Computed values

rev-vdW-DF2//r2SCAN+rVV10 gives bis(ethylcyclopentadienyl)ruthenium adsorbed on m-HfO2(-111) with surface hydroxyls present as bridging OH (2.3 nm⁻²) and terminal OH (2.3 nm⁻²) (in-plane cell area 1.31 nm²) (remark: not checked against measurements) a molecular adsorption energy (negative if bound) of -0.87 eV. optB88-vdW//r2SCAN+rVV10 predicts that (1,3-cyclohexadiene)(p-cymene)ruthenium adsorbed on a full inhibitor layer of butanethiol (bound by BuSH → C4H9S* + ½ H2; 5.6 per nm²), less one molecule per cell, on TiN (100), bare (in-plane cell area 1.78 nm²) (remark: not checked against measurements; the reference layer relaxed to a lower form) has a molecular adsorption energy (negative if bound) of -0.94 eV.